Calculated properties

Formula & Space group & System & Functional & Remark & Surface energy per unit area [J m-2] \\
\hline
Zn2GeO4 & R-3 & (3-1-21) surface & r2SCAN & - & 1.12 \\
Pt2SnO6 & P21/c & (11-1) surface & r2SCAN & - & 1.43 \\
GeSi4C5 & No. 119 & (001) face & r2SCAN & may be polar & 2.58 \\
ZnBe31O32 & No. 119 & (100) face & r2SCAN & - & 1.59 \\
Mo4N2H & No. 164 & (0001) face & r2SCAN & - & 2.57 \\
NbTeI & No. 160 & (11-20) face & r2SCAN+rVV10 & - & 0.44 \\
Ni3Be2Si2 & No. 166 & (01-18) face, no spin & r2SCAN & - & 1.98 \\
NH4Ga4F12 & No. 217 & (321) face & r2SCAN & perhaps lowered by a distortion & 0.09 \\
α-FeSi2 & - & (111) face & r2SCAN & - & 1.94 \\
CdAlSiAs3 & No. 4 & (20-1) face & r2SCAN & - & 0.61 \\
BeCdZn2P4 & Pc & (010) surface & r2SCAN & - & 0.72 \\
HgGa4P4Se & R3m & (0001) surface & r2SCAN & - & 0.78 \\
Y4ZrRuRhN & No. 9 & (11-1) face & r2SCAN & - & 1.40 \\
TlBiTi2O6 & R3m & (11-23) surface & r2SCAN & - & 0.59 \\
MgZnSi2N4 & No. 4 & (101) face & r2SCAN & may be polar & 2.33 \\
Zr2OsPtSb2 & No. 122 & (103) face & r2SCAN & - & 1.82 \\